First-principles data

At the HISS level, the (100) surface of Br2 H1 Tl1 [I4/mcm, #140] (3.7 Å film) (remark: doubtful: it includes the strain energy of another functional's geometry) shows a specific surface energy of 0.1 J m⁻².
According to EAM (force field), the (101) surface of Ag3 Cu2 [P4/nmm, #129] (5.6 Å film) has a specific surface energy of 1.2 J m⁻².
According to GGA-PBEsol, a neutral O interstitial in WSi4C5 [R3m] (40-atom cell, from the pure elements) has an energy of formation of -0.8 eV.
According to HSE, the (100) surface of Cd2 O4 Sn1 [C2/m, #12] (10.0 Å film) has a specific surface energy of 0.6 J m⁻².
According to r²SCAN, the (100) surface of Cr1 Fe3 Ir4 [I4/mmm, #139] (7.5 Å film) (remark: doubtful: the cells may be in different spin or electronic states, so their differences needn't come from the stated change) has a density of states N(E) averaged over approximately EF ± 0.2 eV of 1.101 states/eV per atom and a spin polarisation in the vicinity of the Fermi level of 3.78 %.
According to SevenNet-l3i5 (machine-learned potential), Mo1 P4 Ta1 W2 [P6̄m2, #187] (remark: without LO-TO splitting) has a top zone-centre optical mode of 413 cm^-1.
At the r²SCAN+D3(BJ) level, Nb1 O8 Sc1 Si2 [I4̄, #82] shows a calculated maximum gap around the Fermi energy of 3.265 eV and a calculated occupied-unoccupied gap of 3.265 eV.
At the WC level, the point defect In_Hg in Hg1 S4 Zn3 [P4̄3m, #215] (1 in 4) (remark: doubtful: it includes the strain energy of another functional's geometry) shows a substitution energy E_sub of 0.2 eV.
According to GGA-PBEsol, the neutral point defect V_Pt (next to 1 Nb and 11 Pt) in Nb1 Pt8 [I4/mmm, #139] (27-atom cell) has a density of states N(E) averaged over approximately EF ± 0.4 eV of 0.784 states/eV per atom.
According to GGA-PBEsol, Al1 Ge3 La2 Rh4 [P4̄m2, #115] has a density of states N(E) averaged over approximately EF ± 0.4 eV of 0.634 states/eV per atom.
According to optB88-vdW, the neutral point defect Sn_Se (site 3 of 5) in Hf1 S3 Se5 Sn3 [P3m1, #156] (36-atom cell, from the pure elements) (remark: doubtful: it includes the strain energy of another functional's geometry) has an energy of formation of 0.3 eV.
At the r²SCAN+rVV10 level, Al4 As5 In4 Sb3 [Cm, #8] shows a calculated maximum gap around the Fermi energy of 0.421 eV and a calculated occupied-unoccupied gap of 0.421 eV.
According to AM05, Ca3SiO [Imma] has a ΔEf of -1.6 eV/atom.
According to r²SCAN, Mg5 Zr4 [I4/mmm, #139] has a volume per atom of 23 Å³/atom.
According to GGA-PBEsol, Al3 La1 S6 [R3, #146] has an effective mass of electrons of 0.32 m_e.
According to vdW-DF-cx, the point defect Te_Cl (site 1 of 2) in Ag1 Cl6 Cs2 Pb1 [I4/m, #87] (1 in 18) has a density of states N(E) averaged over approximately EF ± 0.4 eV of 0.302 states/eV per atom.
At the GGA-PBEsol level, Ir3Zn2 [R-3m] shows a density of states N(E) averaged over approximately EF ± 0.4 eV of 0.692 states/eV per atom.
According to PBEsol+DMFT, the (101̄1) surface of Al1 Co2 Cu2 [R3̄m, #166] (4.4 Å film) has a long-time d-shell moment in the paramagnet (maximum over sites) of 1.048 μ_B, a max. instantaneous d moment of 1.630 μ_B and a quasiparticle mass enhancement of 2.374.
At the HSE level, a neutral Ru vacancy in TiRuGe [Pnma] (24-atom cell, from the pure elements) (remark: doubtful: it includes the strain energy of another functional's geometry) shows an energy of formation of 2.3 eV.
According to HISS, Ag5 Se1 [P6̄2m, #189] has a calculated band gap of 0.0 eV.
According to HSE12s, the (110) surface of Zr2TiNb2N5 [I4mm] (6.6 Å film) (remark: doubtful: the cell's symmetry or starting geometry may have kept it from a lower structure) has a density of states N(E) averaged over approximately EF ± 0.2 eV of 0.256 states/eV per atom.
At the r²SCANh level, Ba4 Ge1 I2 Te1 [P2/m, #10] shows a calculated maximum gap around the Fermi energy of 0.545 eV and a calculated occupied-unoccupied gap of 0.545 eV.
At the PET-OMat-S (machine-learned potential) level, Sc4TiAs5 [I4/m] shows a VRH shear modulus G of 52.80 GPa, a Young's modulus E in the Hill approximation of 132.5 GPa, an elastic stiffness constant C11 of 190.3 GPa, an elastic stiffness constant C12 of 49.24 GPa, an elastic stiffness constant C13 of 30.68 GPa and an elastic stiffness constant C33 of 208.1 GPa.
According to MS-PBEl, a neutral P vacancy (site 4 of 7) in In7GaP7Sb [Cm] (32-atom cell, from the pure elements) (remark: doubtful: it includes the strain energy of another functional's geometry) has an energy of formation of 2.0 eV.
According to r²SCAN, cubic double perovskite Ba₂ScTaO₆ has a volume per atom of 14 Å³/atom.
At the GGA-PBEsol level, the neutral point defect V_Fe in Cu1 Fe3 Sb12 [R3̄, #148] (32-atom cell, from the pure elements) shows an energy of formation of 1.4 eV.
According to SCAN, At1 Co1 O6 Sr1 [P312, #149] has an effective mass of electrons of 1.00 m_e.
At the r²SCAN+rVV10+SOC level, the neutral point defect V_In (site 4 of 6) in Al1 As4 In6 P3 [Cm, #8] (42-atom cell) (remark: doubtful: the cells may differ in a second way, such as a distortion that only some of them made, so their differences needn't come from the stated change) shows a density of states N(E) averaged over approximately EF ± 0.4 eV of 0.411 states/eV per atom.
According to PBEsol+D3(BJ), the (10-10) surface of SnAs [P63/mmc] (10.3 Å film) (remark: doubtful) has a density of states N(E) averaged over approximately EF ± 0.2 eV of 0.453 states/eV per atom.
At the r²SCAN+D3(BJ) level, Sr2ZnO3 [C2/c] shows a direction-averaged optical dielectric constant of 3.701 and a static refractive index n(0) averaged over directions of 1.924.
According to r²SCAN, the neutral point defect V_Pd (13-fold site) in B1 Pd6 Y2 [P4/mmm, #123] (36-atom cell) has a density of states N(E) averaged over approximately EF ± 0.4 eV of 0.337 states/eV per atom.
According to HSE, Ir8 Mg5 Nb2 Pb1 [P4/mmm, #123] (far pair) (remark: doubtful: the average over energy may be far from the value at the Fermi level itself, and can even change the other way) has a density of states N(E) averaged over approximately EF ± 0.4 eV of 0.250 states/eV per atom.